Simulation summary

Crystal  Symmetry  Method  Result
Ti₂V₃Fe  R3̄m  DFT (PBEsol)  density of states within about 0.4 eV of the Fermi energy 1.055 states/eV per atom; GH 64.02 GPa; Hill Young's modulus EH 172.2 GPa; single-crystal elastic constant C11 259.3 GPa; single-crystal elastic constant C12 131.3 GPa; single-crystal elastic constant C13 154.9 GPa
B7N6Sb  R3m  r2SCAN meta-GGA  density of states within about 0.4 eV of the Fermi energy 0.057 states/eV per atom
TaMo₂C₃  P6̄m2  HSE06 hybrid DFT  density of states within about 0.4 eV of the Fermi energy 0.294 states/eV per atom
CaAgF₄  I4/mcm  vdW-DF-cx  density of states within about 0.4 eV of the Fermi energy 0.441 states/eV per atom